Simulation summary

Task: estimate the r²SCAN result for SeTeZr2 [No. 14] (SL with (m, n) = (2, 2)).
Answer: mean Te–neighbor distance (6 nearest neighbors) 2.952 Å and mean Se–neighbor distance (6 nearest neighbors) 2.825 Å